Calculated properties

C_O near the a-HfO2/a-InGa3Zn2O8 interface, 6.8 Å into the amorphous InGa3Zn2O8 from interface 2 by r²SCAN (remark: one site in one model; shallow levels aren't counted; the defect moves or rebonds away from this site) -> thermodynamically stable charge state for all Fermi levels in the gap of amorphous InGa3Zn2O8 6 e
W_Ga near the a-Al2O3/a-InGa3Zn2O8 interface, 0.6 Å into the amorphous InGa3Zn2O8 from interface 1, at a site bonded to 4 O by HSE (remark: one site in one model; shallow levels aren't counted; includes a wider rearrangement of the stack; a lower state of another sort isn't counted) -> thermodynamically stable charge state for all Fermi levels in the gap of amorphous InGa3Zn2O8 3 e